Within DFT (PBEsol), BeZn2Se2Te in P3m1 is found to have a calculated energy band gap of 1.33 eV.
Ge4P5N3 in R3 was studied in DFT (LDA), where its ΔHf equals 0.10 eV/atom.
Within DFT (r2SCAN), In₃GaAs₃Sb in Cm is found to have a volume of 28.6 A^3/atom.
Within WC, BeZnTeSe in Cc is found to have a calculated energy band gap of 2.04 eV.
Within DFT (r2SCAN), Mn2Fe4Al3Sn3 in Imm2 is found to have an average bond length from Al to its 6 closest atoms of 2.594 Å.
titanium monosilicide in P2₁/m was studied in PET-MAD-S 1.6 (machine-learned potential), where its volume equals 14.8 A^3/atom.
Within DFT (PBEsol), C49-titanium disilicide (uniaxial ε_[001] = +4.5%, ε⊥ = 0) is found to have an electronic DOS in a window of about ±0.2 eV centered on the Fermi energy of 0.284 states/eV per atom, an E(ε) − E(0) of 25.95 meV per atom and a uniaxial stress (+ tensile, − compressive) of 12.63 GPa.
Sr₂Mg₂Pt₂Si₃Ge in C2 was studied in HSE03, where its calculated energy band gap equals 0.00 eV.
Tl₄InBr₃I₂ in C2/m was studied in DFT (LDA), where its hole effective mass (harmonic mean over directions) equals 0.364 m_0 and its Tl₅Br₃I₂–In₅Br₃I₂ mixing energy (C2/m endmembers as reference) equals 0.751 meV per atom.
BaSb2O4 in R-3m was studied in r2SCAN+D4, where its volume equals 19.3 A^3/atom.
Bi₄S₄ICl₃ in P3m1 was studied in rVV10, where its ΔHf equals -0.76 eV/atom.
MgPb₅SSe₅ in P2/m (+4.5% (001) biaxial strain, out-of-plane dimension fixed) was studied in mTASK, where its calculated energy band gap equals 1.74 eV.
Ga₄Al₂P₃As₃ in P-4m2 was studied in PET-OMat-S (machine-learned potential), where its volume equals 22.2 A^3/atom.
LaYMo₂N₆ in Amm2 (biaxial ε∥ = -1.5%, (010) plane) was studied in DFT (r2SCAN) (remark: doubtful), where its static dielectric constant ε0 equals 25.9.
SrCa₂Te₃ in P-3m1 was studied in MACE-MPA-0+D3(BJ) (machine-learned potential), where its volume equals 32.8 A^3/atom.
Within DFT (r2SCAN), CsKNa2Te2 in P4mm is found to have a frequency of the lowest Γ-point optical mode (negative values denote imaginary frequencies) of 51.25 cm^-1.
Within PET-OMat-S (machine-learned potential), AuMgCuZn in F-43m is found to have a frequency of the lowest Γ-point optical mode (negative values denote imaginary frequencies) of 122.2 cm^-1.
CaGaAlSe₂S₂ in P2₁ (biaxial ε∥ = -0.8%, (010) plane) was studied in DFT (r2SCAN), where its volume equals 24.2 A^3/atom.
Within DFT (r2SCAN), K2Na2TiTe4 in C222 is found to have a hole effective mass (harmonic mean over directions) of 0.923 m_0.
Within DFT (r2SCAN), PdAu₂Zn₂ in R-3m (external pressure of 3 GPa) is found to have a relative volume change of -2.047 %.
cubic ReO3 in Pm-3m was studied in hybrid DFT (HSE06), where its electronic DOS in a window of about ±0.2 eV centered on the Fermi energy equals 0.181 states/eV per atom and its average Fermi velocity equals 10.53 10⁵ m/s.
Within DFT (PBEsol), Cu₂Al₂SeSTe₂ in C2 (+3% axial strain in the [010] direction) (remark: without LO-TO splitting) is found to have a top zone-centre optical mode of 376 cm^-1.
RhPd in P-6m2 (lattice fixed to that of PtPd) was studied in hybrid DFT (HSE06), where its spin polarization P close to the Fermi level equals -71.01 % and its highest spin moment of any atom equals 1.577 Bohr magnetons.
Within DFT (LDA), Al₂S₂Te in I4₁md is found to have a K0 of 31 GPa.